According to PBEsol ΔSCF on r2SCAN geometries, Si on Ga's site next to Si on Ga's site in InGaZnO4 (space group P2/m) (Ga and Zn ordered in rows, charge +2, atom: O with 1 Si at 1.63 Å and 2 Zn at 2.00 Å, 1.6 Å from the defect) (remark: such values missed their lab check) has an O 1s core-level shift relative to the same site in the perfect crystal of 1.09 eV and an O 1s core-level binding energy shift relative to the average over O sites in the perfect crystal of 1.19 eV.